Computed values

According to one-shot HSE06 on r2SCAN+rVV10 orbitals and geometries, a t-HfO₂ (101) slab in vacuum (P42/nmc, 5 cation layers) (+1.5% biaxially strained bare slab, indexed to a 3.6 × 3.6 × 5.2 Å cell) (remark: not checked against measurements; it may have no barrier to the lower form; only metastable; the k-mesh can miss a band edge) has an ionisation energy (mean of both faces) of 7.88 eV, an electron affinity referenced to the mean vacuum level of the two surfaces of 2.01 eV and a calculated energy gap (counting any surface states) of 5.87 eV.
At the one-shot HSE06 on r2SCAN+rVV10 orbitals and geometries level, a free-standing Hf₀.₅Zr₀.₅O₂ slab (parent phase: antipolar orthorhombic Pbca, orientation: (201), cation layers: 5) (indices in the a, b, c = 10.0, 5.2, 5.1 Å setting, Hf/Zr alternating plane by plane, adsorbate-free) (remark: this method missed its lab check; it may have no barrier to the lower form; only metastable; the k-mesh can miss a band edge) shows an IP (bulk VBM, higher-vacuum-level side) of 7.83 eV and an ionisation energy I from bulk Ev at the face with lower E_vac of 7.50 eV.
According to r2SCAN+rVV10, an isolated slab with 6 metal-atom layers built from bulk ferroelectric Pca21 ZrO₂ in the (001) orientation (1 × (2 Cl in place of one O) on each side of the 27 Å² cell, polar c-axis, sides named by the as-cut polarization direction) (remark: not checked against measurements; the film left that phase as it relaxed, and what it became depends on the search; the k-mesh can miss a band edge) has an ionization potential (IP) on the positive-polarization side of 7.80 eV, an E_vac − E_VBM at the negative polar surface of 7.81 eV, an electron affinity E_vac − EC on the side with positive bound polarization charge of 4.56 eV, an EA (negative polar face) of 4.56 eV and a calculated energy gap (counting any surface states) of 3.25 eV.
At the HSE06 on r2SCAN+rVV10 geometries level, a (001) slab in vacuum with 3 cation layers cleaved from bulk α-PbO₂-type TiO₂ (space group Pbcn) (orientation given in the axes of a 4.5 × 5.5 × 4.9 Å cell, both faces clean) (remark: not checked against measurements; the k-mesh can miss a band edge) shows an ionisation energy (mean of both faces) of 7.68 eV, an electron affinity referenced to the mean vacuum level of the two surfaces of 3.98 eV and a calculated energy gap (counting any surface states) of 3.70 eV.
According to r2SCAN+rVV10, a free-standing rutile (P42/mnm) GeO₂(110) slab with 3 cation layers (adsorbate-free) (remark: the same calculation in HSE06 missed its lab check; the k-mesh can miss a band edge) has an ionisation energy from the bulk band edge (mean of both faces) of 8.49 eV.